Simulation summary

| Crystal | Case | Functional | Remark | Result |
|---|---|---|---|---|
| sapphire (Al2O3) | zinc-hydrogen pair (Zn_Al–H_i), spin state with total moment 0 μB for defect charge 0 and 1 μB for defect charge -1, metastable form of the defect at charge 0 | HSE06 hybrid DFT | one charge is never the lowest (negative U); such energies were too low in their lab check | Franck-Condon photoionization energy for electron release from charge -1 5.87 eV; E_em^vert (h⁺ capture, initial q = -1) 2.25 eV |
| α-AlF3(01-12) with one extra AlF3 formula unit | reaction Al(CF3COO)3* → Al(CF3COO)3(g) at the added Al atom (originally bonded to 5 F), 1.92 nm² supercell | r2SCAN+rVV10 | not checked against measurements; a state may be metastable | desorption energy (E_des) of the etch product 4.52 eV |